First-principles data

When the Sb–Xe pair (neutral atoms, isolated) (lowest electronic state found, relative to the separate atoms) is calculated with scalar-relativistic ωB97M-V (remark: not checked against measurements), the interatomic potential at 2.4 Å is 2.683 eV, the interatomic potential at 2.6 Å is 1.691 eV, the interatomic potential at 2.8 Å is 1.276 eV, the interatomic potential at 3 Å is 0.761 eV, the interatomic potential at 3.25 Å is 0.343 eV and the interatomic potential at 3.5 Å is 0.136 eV.